Computed values

HSE03 gives an isolated sheet of NdBr3 (neodymium tribromide) in Cmcm, No. 63 (1 layer) a magnetic moment of 0.75 μB per atom.
HSE gives LaIr2O6 in P-31m, No. 162 a magnetic moment of 0.33 μB per atom.